Computed values

* Pd4Ti2HfSb4 (I-42m, no. 121): r²SCAN largest Pockels coefficient 0.07 pm/V, largest n3r 5.59 pm/V, largest n3r over the permittivity along the field 0.24 pm/V
* ordered AlAs0.5P0.5 (I-42d, no. 122): r²SCAN largest Pockels coefficient 1.03 pm/V, largest n3r 22.5 pm/V, largest n3r over the permittivity along the field 2.28 pm/V
* ordered Ge0.25Si0.75 (P-4m2, no. 115): r²SCAN largest Pockels coefficient 0.02 pm/V, largest n3r 0.85 pm/V, largest n3r over the permittivity along the field 0.07 pm/V
* ordered BeTe0.5Se0.5 (I-42d, no. 122): r²SCAN largest Pockels coefficient 0.37 pm/V, largest n3r 5.82 pm/V, largest n3r over the permittivity along the field 0.73 pm/V
* Li2SrSiO4 (P3121): r²SCAN largest Pockels coefficient 0.05 pm/V, largest n3r 0.22 pm/V, largest n3r over the permittivity along the field 0.03 pm/V
* GaAlN2 (I-42d): r²SCAN largest Pockels coefficient 0.30 pm/V, largest n3r 3.14 pm/V, largest n3r over the permittivity along the field 0.35 pm/V
* Mg3SeS2 (Cc, no. 9): r²SCAN largest Pockels coefficient 0.19 pm/V, largest n3r 1.52 pm/V, largest n3r over the permittivity along the field 0.24 pm/V
* ordered BeSe0.5S0.5 (P-4m2, no. 115): r²SCAN largest Pockels coefficient 0.30 pm/V, largest n3r 3.61 pm/V, largest n3r over the permittivity along the field 0.49 pm/V
* AlGa2N3 (Imm2, no. 44): r²SCAN largest Pockels coefficient 0.21 pm/V, largest n3r 2.39 pm/V, largest n3r over the permittivity along the field 0.26 pm/V
* chalcopyrite beryllium silicon nitride (I-42d, no. 122): r²SCAN largest Pockels coefficient 0.18 pm/V, largest n3r 1.60 pm/V, largest n3r over the permittivity along the field 0.19 pm/V
* B3 beryllium monosulfide: r²SCAN largest Pockels coefficient 0.28 pm/V, largest n3r 3.03 pm/V, largest n3r over the permittivity along the field 0.43 pm/V